Computed values

crystal; space group; case; functional; remark; result
Ag3In; C2/m; Ga substituting for In, 1 in 8; MS-B86bl; -; density of states within about 0.4 eV of the Fermi level 0.304 states/eV per atom
CsClF6; R-3; -; r2SCAN-L; doubtful; electron effective mass 3.40 m_e
epsilon-Ti2N; P4_2/mnm, tetragonal; vanadium replacing titanium, 12.5% V-doped; PBEsol+DMFT; -; "largest lasting moment of a d shell in the paramagnet 0.197 μB; largest instantaneous moment of a d shell 1.919 μB"
MnS2; Pm; neutral S interstitial, 24-atom cell; rVV10; doubtful: the average over energy may be far from the value at the Fermi level itself, and can even change the other way; density of states within about 0.4 eV of the Fermi level 0.337 states/eV per atom